crystal & symmetry & functional & C44 [GPa] & Poisson's ratio (Hill) & longitudinal wave speed c$_{L}$ in a polycrystal [km s⁻¹] & v$_{t}$ (polycrystal) [km s⁻¹] & θ$_{D}$ from elastic constants [K] \\
\hline
C$_{2}$FeMnO$_{6}$ & R-3, no. 148 & PET-OMat-S (machine-learned potential) & 37.95 & 0.296 & 6.697 & 3.604 & 547.4 \\
Hg$_{3}$SSe$_{3}$Zn & R3m, no. 160 & PET-OMat-S (machine-learned potential) & 14.14 & 0.336 & 3.122 & 1.553 & 171.1 \\